Relaxed structures from a DFT study of these cases:
- cleavage on the (001) plane of PdSi (Pnma); MnP-type structure, axes b < a < c
- the (001) surface of PdSi (Pnma); MnP-type structure, axes b < a < c

They can include metastable forms, forms that only their symmetry keeps from distorting, and reference structures, such as a clean host or a free molecule. Many lattices were held, and may come from another functional. Learned potentials proposed many of the starting structures, and made any amorphous part.

The crystal (PdSi), relaxed in r2SCAN with the lattice free:
{"group": "Pnma", "cell": {"a": 5.58, "b": 3.454, "c": 6.128}, "sites": [["Pd", "4c", 0.0028, 0.25, 0.1912], ["Si", "4c", 0.176, 0.25, 0.5725]]}

A slab (12 Pd and 12 Si atoms), relaxed in r2SCAN with the first 6 atoms held:
24
Lattice="3.4543 0 0 0 5.5802 0 0 0 30.2" pbc="T T F"
Pd 0.864 5.564 13.099
Si 2.591 3.772 13.826
Si 0.864 1.808 14.715
Pd 2.591 0.016 15.442
Pd 2.591 2.806 16.163
Si 0.864 4.598 16.89
Pd 0.864 2.676 6.454
Pd 0.864 5.468 7.077
Si 2.591 3.84 7.551
Si 0.864 1.728 8.581
Pd 2.591 5.577 9.353
Pd 2.591 2.793 9.977
Si 0.864 4.576 10.763
Si 2.591 0.991 11.644
Pd 0.864 2.77 12.375
Si 2.591 0.977 17.77
Pd 0.864 2.786 18.527
Pd 0.864 0.006 19.177
Si 2.591 3.77 19.979
Si 0.864 1.813 20.913
Pd 2.591 0.073 21.426
Pd 2.591 2.831 22.374
Si 0.864 4.665 23.099
Si 2.591 0.701 23.801

A slab (12 Pd and 12 Si atoms), relaxed in r2SCAN with the first 6 atoms held:
24
Lattice="3.4543 0 0 0 5.5802 0 0 0 30.2" pbc="T T F"
Si 2.591 3.772 13.106
Si 0.864 1.808 13.994
Pd 2.591 0.016 14.722
Pd 2.591 2.806 15.442
Si 0.864 4.598 16.17
Si 2.591 0.982 17.058
Pd 0.864 5.336 6.489
Si 2.591 3.708 6.986
Si 0.864 1.896 7.633
Pd 2.591 0.028 8.655
Pd 2.591 2.826 9.335
Si 0.864 4.574 10.025
Si 2.591 1.002 10.92
Pd 0.864 2.779 11.672
Pd 0.864 5.57 12.368
Pd 0.864 2.78 17.795
Pd 0.864 5.569 18.492
Si 2.591 3.792 19.244
Si 0.864 1.784 20.139
Pd 2.591 0.036 20.828
Pd 2.591 2.818 21.508
Si 0.864 4.686 22.531
Si 2.591 0.918 23.177
Pd 0.864 2.546 23.675

A slab (12 Pd and 12 Si atoms), relaxed in r2SCAN with the first 6 atoms held:
24
Lattice="3.4543 0 0 0 5.5802 0 0 0 30.2" pbc="T T F"
Si 2.591 3.772 13.106
Si 0.864 1.808 13.994
Pd 2.591 0.016 14.721
Pd 2.591 2.806 15.442
Si 0.864 4.598 16.17
Si 2.591 0.982 17.058
Pd 0.864 0.07 6.466
Si 2.591 3.988 6.818
Si 2.591 1.714 6.99
Pd 2.591 0.003 8.714
Pd 2.591 2.833 9.287
Si 0.864 4.483 9.984
Si 2.591 1.038 10.909
Pd 0.864 2.77 11.688
Pd 0.864 5.569 12.363
Pd 0.864 2.779 17.8
Pd 0.864 5.56 18.476
Si 2.591 3.828 19.255
Si 0.864 1.693 20.179
Pd 2.591 0.043 20.877
Pd 2.591 2.793 21.449
Si 2.591 4.504 23.174
Si 2.591 1.198 23.346
Pd 0.864 2.86 23.698

A slab (12 Pd and 12 Si atoms), relaxed in r2SCAN with the first 6 atoms held:
24
Lattice="3.4543 0 0 0 5.5802 0 0 0 30" pbc="T T F"
Pd 2.591 0.016 13.106
Pd 2.591 2.806 13.826
Si 0.864 4.598 14.554
Si 2.591 0.982 15.442
Pd 0.864 2.774 16.17
Pd 0.864 5.564 16.891
Si 0.868 1.757 6.358
Pd 2.598 0.083 7.082
Pd 2.596 2.795 7.72
Si 0.87 4.565 8.362
Si 2.59 1.006 9.323
Pd 0.869 2.782 10.076
Pd 0.862 5.564 10.746
Si 2.595 3.779 11.491
Si 0.864 1.8 12.38
Si 2.591 3.78 17.617
Si 0.868 1.801 18.505
Pd 2.589 0.016 19.25
Pd 2.596 2.798 19.92
Si 0.863 4.575 20.673
Si 2.597 1.016 21.634
Pd 0.869 2.785 22.277
Pd 0.871 5.498 22.914
Si 2.595 3.824 23.638

The crystal (PdSi), relaxed in PBEsol with the lattice free:
{"group": "Pnma", "cell": {"a": 5.557, "b": 3.442, "c": 6.084}, "sites": [["Pd", "4c", 0.0052, 0.25, 0.1898], ["Si", "4c", 0.1766, 0.25, 0.5741]]}

The crystal (PdSi), relaxed in RPBE with the lattice free:
{"group": "Pnma", "cell": {"a": 5.668, "b": 3.467, "c": 6.236}, "sites": [["Pd", "4c", 0.0033, 0.25, 0.1913], ["Si", "4c", 0.1763, 0.25, 0.5711]]}

A slab (24 Pd and 24 Si atoms), relaxed in r2SCAN with the first 12 atoms held:
48
Lattice="3.4543 -5.5802 0 3.4543 5.5802 0 0 0 30" pbc="T T F"
Pd 2.591 0.016 13.106
Pd 6.045 0.016 13.106
Pd 2.591 -2.774 13.826
Pd 2.591 2.806 13.826
Si 0.864 -0.982 14.554
Si 4.318 -0.982 14.554
Si 2.591 0.982 15.442
Si 6.045 0.982 15.442
Pd 4.318 -2.806 16.17
Pd 4.318 2.774 16.17
Pd 0.864 -0.016 16.89
Pd 4.318 -0.016 16.89
Si 4.318 -3.822 6.359
Si 4.318 1.759 6.359
Pd 2.591 0.084 7.082
Pd 6.045 0.084 7.082
Pd 2.591 -2.783 7.72
Pd 2.591 2.797 7.72
Si 0.864 -1.013 8.364
Si 4.318 -1.013 8.364
Si 2.591 1.006 9.322
Si 6.045 1.006 9.322
Pd 4.318 -2.797 10.076
Pd 4.318 2.783 10.076
Pd 0.864 -0.015 10.746
Pd 4.318 -0.015 10.746
Si 2.591 -1.801 11.492
Si 2.591 3.779 11.492
Si 4.318 -3.78 12.38
Si 4.318 1.8 12.38
Si 2.591 -1.8 17.616
Si 2.591 3.78 17.616
Si 4.318 -3.779 18.504
Si 4.318 1.801 18.504
Pd 2.591 0.015 19.25
Pd 6.045 0.015 19.25
Pd 2.591 -2.783 19.92
Pd 2.591 2.797 19.92
Si 0.864 -1.006 20.674
Si 4.318 -1.006 20.674
Si 2.591 1.013 21.632
Si 6.045 1.013 21.632
Pd 4.318 -2.797 22.276
Pd 4.318 2.783 22.276
Pd 0.864 -0.084 22.914
Pd 4.318 -0.084 22.914
Si 2.591 -1.759 23.637
Si 2.591 3.821 23.637

A slab (24 Pd and 24 Si atoms), relaxed in r2SCAN with the first 12 atoms held:
48
Lattice="3.4543 -5.5802 0 3.4543 5.5802 0 0 0 31.8" pbc="T T F"
Pd 4.318 -2.806 13.994
Pd 4.318 2.774 13.994
Pd 0.863 -0.016 14.715
Pd 4.318 -0.016 14.715
Si 2.591 -1.808 15.443
Si 2.591 3.772 15.443
Si 4.318 -3.772 16.331
Si 4.318 1.808 16.331
Pd 2.591 0.016 17.058
Pd 6.045 0.016 17.058
Pd 2.591 -2.774 17.779
Pd 2.591 2.806 17.779
Si 6.046 -1.189 6.917
Si 6.046 1.138 7.227
Pd 4.296 -2.789 7.903
Pd 4.349 2.791 7.901
Pd 0.794 -0.068 8.696
Pd 4.395 -0.07 8.703
Si 2.593 -1.707 9.188
Si 2.597 3.763 9.346
Si 4.337 -3.789 10.141
Si 4.309 1.793 10.143
Pd 2.593 0.01 10.925
Pd 6.051 0.014 11.03
Pd 2.598 -2.783 11.593
Pd 2.59 2.803 11.649
Si 0.881 -0.99 12.379
Si 4.305 -0.988 12.376
Si 2.593 0.972 13.247
Si 6.045 1.01 13.281
Si 0.861 -0.971 18.527
Si 4.318 -1.01 18.493
Si 2.573 0.99 19.395
Si 6.058 0.988 19.397
Pd 4.318 2.778 20.125
Pd 4.31 -2.797 20.18
Pd 4.311 -0.014 20.743
Pd 0.861 -0.01 20.849
Si 2.572 -1.791 21.632
Si 2.6 3.787 21.63
Si 4.311 1.818 22.427
Si 4.316 -3.873 22.586
Pd 2.66 0.068 23.078
Pd 5.968 0.071 23.07
Pd 2.613 -2.791 23.87
Pd 2.56 2.789 23.872
Si 4.316 -1.138 24.546
Si 4.317 1.19 24.856

A slab (24 Pd and 24 Si atoms), relaxed in r2SCAN with the first 12 atoms held:
48
Lattice="0 5.5802 0 -6.9086 0 0 0 0 30" pbc="T T F"
Pd -4.318 0.016 13.106
Pd -0.864 0.016 13.106
Pd -4.318 2.806 13.826
Pd -0.864 2.806 13.826
Si -6.045 4.598 14.554
Si -2.591 4.598 14.554
Si -4.318 0.982 15.442
Si -0.864 0.982 15.442
Pd -6.045 2.774 16.17
Pd -2.591 2.774 16.17
Pd -6.045 5.565 16.89
Pd -2.591 5.565 16.89
Si -2.588 1.85 6.333
Si -6.04 1.107 6.438
Pd -1.162 0.037 7.149
Pd -4.011 0.037 7.152
Pd -4.651 2.725 7.668
Pd -0.522 2.725 7.666
Si -2.586 3.857 7.806
Si -6.043 4.654 8.332
Si -4.317 1.002 9.34
Si -0.861 1.002 9.337
Pd -2.591 2.783 10.023
Pd -6.041 2.767 10.117
Pd -2.588 0.019 10.778
Pd -6.046 5.553 10.753
Si -4.282 3.807 11.455
Si -0.898 3.805 11.453
Si -6.044 1.802 12.378
Si -2.591 1.798 12.379
Si -4.319 3.779 17.618
Si -0.864 3.783 17.617
Si -6.081 1.774 18.541
Si -2.557 1.776 18.543
Pd -4.317 0.027 19.243
Pd -0.867 5.562 19.218
Pd -4.322 2.813 19.879
Pd -0.864 2.798 19.973
Si -6.046 4.578 20.656
Si -2.594 4.579 20.66
Si -4.32 0.927 21.664
Si -0.868 1.723 22.19
Pd -5.712 2.855 22.328
Pd -2.933 2.856 22.331
Pd -6.353 5.543 22.844
Pd -2.292 5.544 22.848
Si -4.324 4.474 23.558
Si -0.867 3.73 23.663
